First-principles data

| formula | space group | system | theory | remark | result |
|---|---|---|---|---|---|
| ordered AlP0.75As0.25 | R3m, #160 | neutral missing phosphorus atom (v_P) (site 2 of 6), 48-atom cell | GGA-PBEsol | doubtful | cell spin magnetic moment 0.334 μB; maximum local spin moment 0.027 μB |
| ordered Zr0.5Ti0.5Si2 (010) | Amm2, #38 | 5.4 Å film | GGA-PBE | - | mean density of states in a window of roughly ±0.2 eV centred on E_F 0.795 states/eV per atom |